First-principles data

LuPuSe2 (R-3m) / r²SCAN / first-neighbor distance r(Lu–Se): 2.80 Å / first-neighbor distance r(Pu–Se): 2.97 Å
La2NiGe2 (C2/m) / r²SCAN / 450 nm reflectance: 43 % / 550 nm reflectance: 45 % / 633 nm reflectance: 45 % / 650 nm reflectance: 46 %